DFT results

Compound; Symmetry; Case; Theory; Theoretical band gap [eV]
SrMg5Te6; #12; -; B1WC; 1.8
Ti2In; #63; (001)-plane biaxial strain: -0.75%; HSEsol; 0.0
Ca2Si3; #12; -; r²SCAN; 0.0
ordered Si0.5Ge0.125Sn0.375; #160; (0001)-plane biaxial strain: +1%; TM; 0.0